First-principles data

DFT-PBEsol gives the (101) surface plane of tetragonal TiSb2 (titanium diantimonide) (I4/mcm) (10.8 Å thick layer) a mean distance to the nearest neighbour of 2.792 Å, a distance between the film's outermost nuclei of 9.405 Å and a shortest distance between two atoms of 2.743 Å.
DFT-PBEsol predicts that the (11-20) surface of PdAuCuSn2 (P3m1) (6.7 Å film) has a surface energy of 0.84 J/m2.
In the lab, Sn (Fd-3m) shows a bulk modulus of 42.6 GPa (α (diamond cubic)). PET-OMat-S (machine-learned potential) gives α-elemental tin a bulk modulus of 34 GPa.
PBE+D3(BJ) predicts that a neutral Pt vacancy (site 2 of 3) in Pt3TeSe5 (P3m1) (36-atom cell) has a density of states within about 0.4 eV of the Fermi level of 0.330 states/eV per atom.
DFT (LDA) predicts that the neutral Ge self-interstitial (Ge_i) in triclinic ordered Ge0.75Si0.25 (P-1) (periodic cell with 32 atoms) has a theoretical gap between filled and empty levels of 0.000 eV.
DFT-PBEsol gives a neutral interstitial Li atom (Li_i) in antifluorite dipotassium monosulfide (periodic cell with 24 atoms) a largest shift of a host atom of 2.636 Å.
DFT-PBE predicts that the orthorhombic La4N2S3(100) surface (Pnnm) (10.2 Å thick layer) has an electron affinity of 3.21 eV.
DFT-r2SCAN predicts that rhombohedral CoNiO6Ti2 (R3) (remark: not the ground state) has a density of 5.083 g/cm³, a mean distance to the nearest neighbour of 1.903 Å, a lattice constant a of 5.041 Å, a lattice constant c of 13.78 Å, a mean distance from Ni to its 6 nearest neighbours of 2.066 Å and a mean distance from Co to its 6 nearest neighbours of 2.095 Å.
DFT-PBE gives the cubic Al12W(001) surface (Im-3) (3.8 Å thick layer) a density of states within about 0.2 eV of the Fermi level of 0.558 states/eV per atom.
Measurements on Mo (Im-3m) find a mean surface energy of 1.96 J/m² (solid at melting point). DFT-r2SCAN gives the bcc molybdenum(111) surface (6.3 Å thick layer) (remark: doubtful: it includes the strain energy of another functional's geometry) a surface energy of 3.31 J/m2.
r²SCAN+D3(BJ) gives a neutral interstitial H atom (H_i) in monoclinic Al5GaN6 (Cm) (periodic cell with 36 atoms) a net spin moment of the cell of 1.001 μB and a largest spin moment on one atom of 0.287 μB.
DFT (LDA) predicts that the wurtzite magnesium selenide(10-10) surface (P63mc) (3.7 Å thick layer) has an ionization potential of 6.25 eV.